Within MACE-MPA-0 (machine-learned potential), Sc3ZrPt2 in P4/mmm is found to have a bulk modulus of 98 GPa.
Within SevenNet-0 (machine-learned potential), Y2AsBi in P4/mmm is found to have a bulk modulus of 66 GPa.
SiBi4Se7 in #164 was studied in rVV10, where its bulk modulus equals 40 GPa.
LiHfCoGe in #216 (on the lattice of LiHfIrGe) was studied in MACE-MPA-0 (machine-learned potential), where its bulk modulus equals 69 GPa.
ordered TiSi0.5Ge0.5O4 in #119 was studied in SevenNet-l3i5+D3(BJ) (machine-learned potential), where its bulk modulus equals 247 GPa.
Sc2SbBi in #166 was studied in r2SCAN meta-GGA, where its bulk modulus equals 67 GPa.
Within DFT (PBEsol), Sr2Au2PAs in P-6m2 is found to have a bulk modulus of 68 GPa.
In2GaPAs2 in I-4m2 was studied in r2SCAN meta-GGA, where its bulk modulus equals 65 GPa.
Within r2SCAN meta-GGA, CaIn2Sb in P4/mmm is found to have a bulk modulus of 38 GPa.
Hf2CrPt in #123 was studied in DFT (PBEsol), where its bulk modulus equals 179 GPa.
Within r2SCAN meta-GGA, ordered Ga0.2Al0.8As0.8Sb0.2 in #119 is found to have a bulk modulus of 70 GPa.
Within PET-OMat-S (machine-learned potential), Nb2Cu3 in P4/nmm is found to have a bulk modulus of 150 GPa.
ReNi5Al in P4/mmm was studied in DFT (PBEsol), where its bulk modulus equals 180 GPa.
ordered Mg0.25Cd0.5Zn0.25Te in #160 (R3m order with 30% unlike pairs) was studied in PET-OMat-S (machine-learned potential), where its bulk modulus equals 36 GPa.
V5CuCo4 in P4/mmm was studied in PET-OMat-S (machine-learned potential), where its bulk modulus equals 193 GPa.
Within r2SCAN meta-GGA, Mg3In2O6 in #160 is found to have a bulk modulus of 136 GPa.
Within DFT (PBEsol), PbZnOTe in #186 is found to have a bulk modulus of 58 GPa.
ordered Mg0.5Hg0.5S0.25Se0.75 in #160 was studied in DFT (PBEsol), where its bulk modulus equals 51 GPa.
Zr3C2 in #127 was studied in DFT (PBEsol), where its bulk modulus equals 182 GPa.
Within r2SCAN meta-GGA, MgZrHg in #129 is found to have a bulk modulus of 70 GPa.
Within HSE06 hybrid DFT, Cu3Se2 in #155 is found to have a bulk modulus of 68 GPa.
In experiments on CdSe (P63mc), the bulk modulus is 53.2 GPa (ultrasonics). Within r2SCAN+D3(BJ), CdSe in P63/mmc (started as C2/m) is found to have a bulk modulus of 57 GPa.
Within MACE-MPA-0 (machine-learned potential), CdGa2O4 in #111 is found to have a bulk modulus of 82 GPa.
Within DFT (PBEsol), Ni5PbGe in #123 is found to have a bulk modulus of 171 GPa.